- Y4InTe3 (space group Pm-3m, cubic): r2SCAN average surface energy of the equilibrium crystal shape 0.53 J/m^2, Wulff area ratio A_{hkl}/A_total for the dominant form 100 %, equilibrium crystal shape (ECS) flatness 1, degree of elongation of the equilibrium particle shape 1, equilibrium crystal shape (ECS) sphericity Ψ 0.81, energy of formation of a 5 nm nanocrystal -1.187 eV atom⁻¹
- CsSc12Hf8B4S18 (space group Pmm2, orthorhombic): r²SCAN+rVV10 average surface energy of the equilibrium crystal shape 0.61 J/m^2, Wulff area ratio A_{hkl}/A_total for the dominant form 69 %, equilibrium crystal shape (ECS) flatness 4.06, degree of elongation of the equilibrium particle shape 1.02, equilibrium crystal shape (ECS) sphericity Ψ 0.64, energy of formation of a 5 nm nanocrystal -1.704 eV atom⁻¹
- YHfRu2 (space group P4/mmm): r2SCAN average surface energy of the equilibrium crystal shape 2.14 J/m^2, Wulff area ratio A_{hkl}/A_total for the dominant form 18 %, equilibrium crystal shape (ECS) flatness 1.02, degree of elongation of the equilibrium particle shape 1, equilibrium crystal shape (ECS) sphericity Ψ 0.97, energy of formation of a 5 nm nanocrystal -0.301 eV atom⁻¹
- hafnium silicon selenide (space group P4/nmm, tetragonal): r²SCAN+rVV10 average surface energy of the equilibrium crystal shape 0.78 J/m^2, Wulff area ratio A_{hkl}/A_total for the dominant form 67 %, equilibrium crystal shape (ECS) flatness 4.21, degree of elongation of the equilibrium particle shape 1, equilibrium crystal shape (ECS) sphericity Ψ 0.67, energy of formation of a 5 nm nanocrystal -0.974 eV atom⁻¹
- Ti7V2Sn2C8 (space group P-3m1, trigonal), face: (0 1 7): r2SCAN average surface energy of the equilibrium crystal shape 1.00 J/m^2, Wulff area ratio A_{hkl}/A_total for the dominant form 50 %, equilibrium crystal shape (ECS) flatness 2.67, degree of elongation of the equilibrium particle shape 1, equilibrium crystal shape (ECS) sphericity Ψ 0.72, energy of formation of a 5 nm nanocrystal -0.661 eV atom⁻¹
- KBC7 (space group Pmmm, orthorhombic): r2SCAN average surface energy of the equilibrium crystal shape 0.91 J/m^2, Wulff area ratio A_{hkl}/A_total for the dominant form 69 %, equilibrium crystal shape (ECS) flatness 6.15, degree of elongation of the equilibrium particle shape 1.02, equilibrium crystal shape (ECS) sphericity Ψ 0.57, energy of formation of a 5 nm nanocrystal 0.030 eV atom⁻¹
- Ti5Hg3B4CN (space group P3m1, trigonal): PBEsol average surface energy of the equilibrium crystal shape 1.13 J/m^2, Wulff area ratio A_{hkl}/A_total for the dominant form 64 %, equilibrium crystal shape (ECS) flatness 3.56, degree of elongation of the equilibrium particle shape 1, equilibrium crystal shape (ECS) sphericity Ψ 0.70, energy of formation of a 5 nm nanocrystal -0.790 eV atom⁻¹
- orthorhombic-I hafnium dioxide (space group Pbca, orthorhombic): r2SCAN average surface energy of the equilibrium crystal shape 1.40 J/m^2, equilibrium crystal shape (ECS) flatness 1.01, degree of elongation of the equilibrium particle shape 1.01, equilibrium crystal shape (ECS) sphericity Ψ 0.87, energy of formation of a 5 nm nanocrystal -3.654 eV atom⁻¹
- K2Ni9In7Sb4 (space group R-3m, rhombohedral): r²SCAN+rVV10 average surface energy of the equilibrium crystal shape 0.44 J/m^2, Wulff area ratio A_{hkl}/A_total for the dominant form 70 %, equilibrium crystal shape (ECS) flatness 4.25, degree of elongation of the equilibrium particle shape 1, equilibrium crystal shape (ECS) sphericity Ψ 0.65, energy of formation of a 5 nm nanocrystal -0.159 eV atom⁻¹
- Ca4Re25 (space group I-43m, cubic), face: (1 0 0): r2SCAN average surface energy of the equilibrium crystal shape 2.43 J/m^2, Wulff area ratio A_{hkl}/A_total for the dominant form 37 %, equilibrium crystal shape (ECS) flatness 1, degree of elongation of the equilibrium particle shape 1, equilibrium crystal shape (ECS) sphericity Ψ 0.96, energy of formation of a 5 nm nanocrystal 0.444 eV atom⁻¹
- TlTaF6 (space group R-3m, rhombohedral): r2SCAN average surface energy of the equilibrium crystal shape 0.11 J/m^2, Wulff area ratio A_{hkl}/A_total for the dominant form 57 %, equilibrium crystal shape (ECS) flatness 1, degree of elongation of the equilibrium particle shape 1.09, equilibrium crystal shape (ECS) sphericity Ψ 0.91, energy of formation of a 5 nm nanocrystal -3.188 eV atom⁻¹
- LS2 (space group Pbcm, orthorhombic): r2SCAN average surface energy of the equilibrium crystal shape 0.60 J/m^2, Wulff area ratio A_{hkl}/A_total for the dominant form 42 %, equilibrium crystal shape (ECS) flatness 1.06, degree of elongation of the equilibrium particle shape 2.73, equilibrium crystal shape (ECS) sphericity Ψ 0.75, energy of formation of a 5 nm nanocrystal -2.764 eV atom⁻¹
- tungsten diarsenide (space group C2/m, monoclinic): r2SCAN average surface energy of the equilibrium crystal shape 0.82 J/m^2, Wulff area ratio A_{hkl}/A_total for the dominant form 41 %, equilibrium crystal shape (ECS) flatness 1.6, degree of elongation of the equilibrium particle shape 1.07, equilibrium crystal shape (ECS) sphericity Ψ 0.84, energy of formation of a 5 nm nanocrystal 0.059 eV atom⁻¹
- Mg5Ti2Nb2C3O6 (space group P-3m1): r2SCAN average surface energy of the equilibrium crystal shape 1.28 J/m^2, Wulff area ratio A_{hkl}/A_total for the dominant form 100 %, equilibrium crystal shape (ECS) flatness 1, degree of elongation of the equilibrium particle shape 1, equilibrium crystal shape (ECS) sphericity Ψ 0.81, energy of formation of a 5 nm nanocrystal -2.089 eV atom⁻¹
- Zr4O3 (space group R-3m, rhombohedral): r2SCAN average surface energy of the equilibrium crystal shape 0.51 J/m^2, Wulff area ratio A_{hkl}/A_total for the dominant form 68 %, equilibrium crystal shape (ECS) flatness 3.88, degree of elongation of the equilibrium particle shape 1, equilibrium crystal shape (ECS) sphericity Ψ 0.66, energy of formation of a 5 nm nanocrystal -2.194 eV atom⁻¹
- NaSc7Ta4WC9F6 (space group Cm): r2SCAN average surface energy of the equilibrium crystal shape 0.65 J/m^2, Wulff area ratio A_{hkl}/A_total for the dominant form 67 %, equilibrium crystal shape (ECS) flatness 4.57, degree of elongation of the equilibrium particle shape 1.08, equilibrium crystal shape (ECS) sphericity Ψ 0.61, energy of formation of a 5 nm nanocrystal -1.682 eV atom⁻¹
- NaYRu3Si3 (space group P4/nmm): r2SCAN average surface energy of the equilibrium crystal shape 0.58 J/m^2, Wulff area ratio A_{hkl}/A_total for the dominant form 81 %, equilibrium crystal shape (ECS) flatness 7.71, degree of elongation of the equilibrium particle shape 1, equilibrium crystal shape (ECS) sphericity Ψ 0.50, energy of formation of a 5 nm nanocrystal -0.599 eV atom⁻¹
- Ta14O17 (space group I4/mmm, tetragonal): r2SCAN average surface energy of the equilibrium crystal shape 0.84 J/m^2, Wulff area ratio A_{hkl}/A_total for the dominant form 65 %, equilibrium crystal shape (ECS) flatness 3.59, degree of elongation of the equilibrium particle shape 1, equilibrium crystal shape (ECS) sphericity Ψ 0.69, energy of formation of a 5 nm nanocrystal -2.188 eV atom⁻¹
- RbKCuVSe4 (space group F222): r2SCAN average surface energy of the equilibrium crystal shape 0.20 J/m^2, Wulff area ratio A_{hkl}/A_total for the dominant form 43 %, equilibrium crystal shape (ECS) flatness 1.3, degree of elongation of the equilibrium particle shape 3, equilibrium crystal shape (ECS) sphericity Ψ 0.77, energy of formation of a 5 nm nanocrystal -1.015 eV atom⁻¹
- TlCa4Ti2Ta3O16 (space group P2_1/c, monoclinic): r2SCAN average surface energy of the equilibrium crystal shape 0.43 J/m^2, Wulff area ratio A_{hkl}/A_total for the dominant form 75 %, equilibrium crystal shape (ECS) flatness 5.62, equilibrium crystal shape (ECS) sphericity Ψ 0.56, energy of formation of a 5 nm nanocrystal -3.120 eV atom⁻¹
- Sc6Ge7Br (space group Cmcm, orthorhombic): r²SCAN+rVV10 average surface energy of the equilibrium crystal shape 0.48 J/m^2, Wulff area ratio A_{hkl}/A_total for the dominant form 73 %, equilibrium crystal shape (ECS) flatness 5.1, degree of elongation of the equilibrium particle shape 1.14, equilibrium crystal shape (ECS) sphericity Ψ 0.59, energy of formation of a 5 nm nanocrystal -0.781 eV atom⁻¹
- HfTi2O6 (space group I4_1/amd, tetragonal): r2SCAN average surface energy of the equilibrium crystal shape 0.76 J/m^2, Wulff area ratio A_{hkl}/A_total for the dominant form 93 %, equilibrium crystal shape (ECS) flatness 1, degree of elongation of the equilibrium particle shape 1.49, equilibrium crystal shape (ECS) sphericity Ψ 0.84, energy of formation of a 5 nm nanocrystal -3.368 eV atom⁻¹
- Cs3CuSi2Te2S4 (space group C2/c): r²SCAN+rVV10 average surface energy of the equilibrium crystal shape 0.22 J/m^2, Wulff area ratio A_{hkl}/A_total for the dominant form 35 %, equilibrium crystal shape (ECS) flatness 1.29, degree of elongation of the equilibrium particle shape 1.7, equilibrium crystal shape (ECS) sphericity Ψ 0.85, energy of formation of a 5 nm nanocrystal -0.874 eV atom⁻¹
- Hf8TaTlGa2C6Bi2 (space group R-3m, rhombohedral): r²SCAN+rVV10 average surface energy of the equilibrium crystal shape 0.79 J/m^2, Wulff area ratio A_{hkl}/A_total for the dominant form 72 %, equilibrium crystal shape (ECS) flatness 4.81, degree of elongation of the equilibrium particle shape 1, equilibrium crystal shape (ECS) sphericity Ψ 0.61, energy of formation of a 5 nm nanocrystal -0.669 eV atom⁻¹